DFT-r2SCAN predicts that orthorhombic SrPd3Ge (space group Imma, no. 74) has a DOS at the Fermi level of 0.40 per eV per atom.